First-principles data

Within LDA on r2SCAN+rVV10 geometries, a freestanding (001)-oriented rutile TiO$_{2}$ (P42/mnm) film 10 cation layers thick (uncapped, lattice free to relax in plane, pre-relaxation areas) (remark: not checked against measurements) is found to have a surface energy σ (mean of both faces) of 1.6 J/m² and an absolute value of the vacuum-level discontinuity across the film of 0.00 eV. Within LDA on rescaled PBEsol geometries, the (112) surface of TiN [Fm-3m] (unreconstructed, vicinal to N-ended (111), lowest-energy edge termination in PBEsol at midway chemical potentials, whose least coordinated atom is N with 3 neighbours, with 0.33 fewer N atoms per period than the crystal and its terraces would have) (remark: not checked against measurements) is found to have a surface energy σ (chemical potentials midway between the pure elements' limits) of 3.3 J/m². Within rev-vdW-DF2, the (11$\bar{2}$0) surface plane of vanadium disilicide [#180] (outer planes as cut: VSi2/V2Si2/Si2/VSi2 at depths of 0.0/1.1/1.2/2.3 Å) (remark: not checked against measurements) is found to have a surface energy σ of 2.4 J/m². a free-standing (011) slab of monoclinic (P21/c) Hf$_{0.5}$Zr$_{0.5}$O$_{2}$ with 8 cation layers (Hf/Zr in alternate layers, double-sided adsorption, 3 H$_{2}$O per side, cell area 38 Å²) was studied in r2SCAN on r2SCAN+rVV10 geometries (remark: the same calculation in r2SCAN+rVV10 missed its lab check), where its surface energy σ (mean of both faces, relative to the crystal and free H2O at 0 K) equals -0.2 J/m² and its adsorption energy per H$_{2}$O relative to the bare film (negative if favorable) equals -1.487 eV. Within LDA on r2SCAN+rVV10 geometries, a free-standing (110) slab of monoclinic (P21/c) HfO$_{2}$ with 8 cation layers (F substituted for O at 2 F per O, 3 O replaced per 38 Å² on each face) (remark: not checked against measurements) is found to have a surface energy σ (mean of both faces, relative to the crystal and free HF and H2O at 0 K) of -0.8 J/m², a relative energy ΔE with the bulk m-phase (P21/c) and isolated HF and H$_{2}$O at 0 K as reference states of -225.4 meV per cation, a reaction energy relative to the bare film per O replaced by 2 F, consuming HF and releasing H$_{2}$O (negative if favorable) of -1.955 eV and an absolute value of the vacuum-level discontinuity across the film of 0.00 eV. Within one-shot HSE06 on r2SCAN+rVV10 orbitals and geometries, a free-standing (10-10) film of 6 cation layers cut from wurtzite (P63mc) ZnO (2×1 cell, with 1 × (O added as a peroxide) on each face per 34 Å² cell) (remark: not checked against measurements) is found to have a surface energy σ (mean of both faces, relative to the crystal and free O2 at 0 K) of 1.5 J/m², a relative energy (bulk P63mc wurtzite plus free O$_{2}$ at 0 K set to zero) of 267.0 meV per cation, a surface peroxide formation energy E$_{f}$ per extra O atom (bare slab reference, O$_{2}$ reservoir, negative if favorable) of 1.089 eV and an ionisation potential shift relative to the clean slab (measured from the bulk valence band maximum, averaged over the two faces) of 0.95 eV. a free-standing ZrO$_{2}$ slab (parent phase: antipolar orthorhombic Pbca, orientation: (211), cation layers: 5) (reference cell for hkl: 10.1 × 5.3 × 5.1 Å, adsorbate loading per face: 8 H$_{2}$O per 91 Å²) was studied in LDA on r2SCAN+rVV10 geometries (remark: the same calculation in r2SCAN+rVV10 missed its lab check), where its surface energy σ (mean of both faces, relative to the crystal and free H2O at 0 K) equals -0.7 J/m² and its adsorption energy per H$_{2}$O relative to the bare film (negative if favorable) equals -1.518 eV. Within RPBE on rescaled PBEsol geometries, the (1 1 -2 10) surface of Co [P63/mmc] (unreconstructed, vicinal to (0001)) (remark: not checked against measurements) is found to have a surface energy σ of 2.2 J/m². Within r2SCAN on r2SCAN+rVV10 geometries, an unsupported slab model of β-Ga$_{2}$O$_{3}$(001) built from 6 cation layers of the C2/m crystal (pristine surface, indexed using lattice parameters 12.2, 3.0 and 5.8 Å) (remark: not checked against measurements) is found to have a surface energy σ (mean of both faces) of 1.6 J/m², an energy relative to the bulk β (C2/m) phase of 312.6 meV per cation and an absolute value of the vacuum-level discontinuity across the film of 0.00 eV. Within PBEsol on r2SCAN+rVV10 geometries, an isolated slab of 8 cation layers cleaved from bulk α-Al$_{2}$O$_{3}$ (corundum, R$\bar{3}$c) along the (0001) plane (indices referred to a 4.8 × 4.8 × 13.0 Å cell, 1 O adsorbed as peroxide per 20 Å² surface cell on each side) (remark: not checked against measurements) is found to have a surface energy σ (mean of both faces, relative to the crystal and free O2 at 0 K) of 2.5 J/m², an energy relative to bulk corundum (α phase, R$\bar{3}$c) and isolated O$_{2}$ at 0 K of 378.7 meV per cation, a surface peroxide formation energy E$_{f}$ per extra O atom (bare slab reference, O$_{2}$ reservoir, negative if favorable) of 0.770 eV and an absolute value of the vacuum-level discontinuity across the film of 0.00 eV. The (10$\bar{1}$2) surface plane of niobium disilicide [#181] (outer planes as cut: Si/Si2/Si/NbSi at depths of 0.0/0.5/0.9/1.3 Å) was studied in rev-vdW-DF2 (remark: not checked against measurements), where its surface energy σ (at mid-range chemical potentials) equals 2.2 J/m², its surface energy σ (Si-poor limit) equals 2.3 J/m² and its surface energy σ (Si-rich limit) equals 2.1 J/m². The (102) surface plane of iridium monosilicide [#62] (outer planes as cut: Si/Ir/Ir/Si at depths of 0.0/0.6/1.1/1.7 Å, axes: 5.6 × 3.3 × 6.3 Å) was studied in RPBE//rev-vdW-DF2 (remark: not checked against measurements), where its surface energy σ equals 2.4 J/m². Within optB88-vdW//rev-vdW-DF2, the (210) surface of NiSi2 [Fm-3m] (outer planes as cut: Si2/Ni/Si2/Ni at depths of 0.0/0.6/1.2/1.8 Å) (remark: not checked against measurements; in this method the crystal is unstable against its neighbouring phases) is found to have a surface energy σ (at mid-range chemical potentials) of 1.2 J/m². Within r2SCAN+rVV10, the 10-cation-layer free-standing (11$\bar{2}$0) slab of hexagonal wurtzite GaN (P63mc) (surface loading of 1 NH$_{3}$ for every 29 Å² of each face) (remark: not checked against measurements) is found to have a surface energy σ (mean of both faces, relative to the crystal and free NH3 at 0 K) of 1.1 J/m², a relative energy (bulk P63mc wurtzite plus free NH$_{3}$ at 0 K set to zero) of 203.1 meV per cation and an adsorption energy per NH$_{3}$ relative to the bare film (negative if favorable) of -1.884 eV. Within r2SCAN on r2SCAN+rVV10 geometries, a free-standing (110) film of 10 cation layers cut from rock salt (Fm-3m) AlN (bare) (remark: not checked against measurements) is found to have a surface energy σ (mean of both faces) of 3.5 J/m², an energy relative to bulk wurtzite (P63mc) of 839.7 meV per cation, an energy of the crystal that it was cut from relative to the bulk wurtzite (P63mc) phase of 331.0 meV per cation and an absolute value of the vacuum-level discontinuity across the film of 0.01 eV. Within optB88-vdW//rev-vdW-DF2, the (111) surface plane of CuAl [#12] (outer planes as cut: Cu/AlCu/Cu/Al2 at depths of 0.0/0.3/0.7/1.4 Å, axes: 12.1 × 4.1 × 6.9 Å) (remark: not checked against measurements) is found to have a surface energy σ (at mid-range chemical potentials) of 1.5 J/m². Within optB88-vdW//rev-vdW-DF2, the (210) surface of TiSi [Pnma] (outer planes as cut: Ti2/Si2/Si2/Ti2 at depths of 0.0/0.1/1.8/1.9 Å, axes: 6.5 × 3.6 × 5.0 Å) (remark: not checked against measurements) is found to have a surface energy σ of 2.6 J/m². Within optB88-vdW//rev-vdW-DF2, the (102) surface of Rh2Si [Pnma] (outer planes as cut: Si/Si/Si/Rh at depths of 0.0/0.1/0.2/0.4 Å, axes: 5.5 × 3.9 × 7.4 Å) (remark: not checked against measurements) is found to have a surface energy σ (at mid-range chemical potentials) of 2.2 J/m². Within optB88-vdW//rev-vdW-DF2, the (101) surface plane of diplatinum silicide [#139] (outer planes as cut: Si/Pt/Pt/Si at depths of 0.0/0.8/2.5/3.3 Å, axes: 4.0 × 4.0 × 6.0 Å) (remark: not checked against measurements) is found to have a surface energy σ (at mid-range chemical potentials) of 1.7 J/m². The (110) surface of ScSi [Cmcm] (outer planes as cut: Si/Sc/Sc/Si at depths of 0.0/1.0/2.1/3.1 Å, axes: 4.0 × 9.9 × 3.7 Å) was studied in RPBE//rev-vdW-DF2 (remark: not checked against measurements), where its surface energy σ equals 2.0 J/m². a substrate-free film of 12 cation planes cut parallel to (110) from a halite-type MgO crystal (Fm-3m) (clean surface) was studied in r2SCAN+rVV10 (remark: not checked against measurements), where its surface energy σ (mean of both faces) equals 2.7 J/m², its energy relative to the bulk rock salt (Fm-3m) phase equals 348.8 meV per cation and its absolute value of the vacuum-level discontinuity across the film equals 0.00 eV.